Q: What does r2SCAN give for the (100) face of Hf<sub>2</sub>IrSi<sub>2</sub> (Immm, #71) (3.8 Å slab)?
A: The average nearest-neighbor distance is 2.543 Å, the distance between the top and bottom atomic planes of the slab is 2.298 Å and the shortest interatomic distance is 2.417 Å.